When AgPt2PdB in P4/mmm is calculated with r2SCAN, the reflectance (450 nm) is 57 %, the reflectance (550 nm) is 65 %, the reflectance (633 nm) is 68 % and the reflectance (650 nm) is 68 %.